When the potassium rubidium silver oxide KRbAg$_2$O$_4$ (Amm2) (under 7.5 GPa) is calculated with LAK, the calculated minimum direct energy gap is 1.555 eV.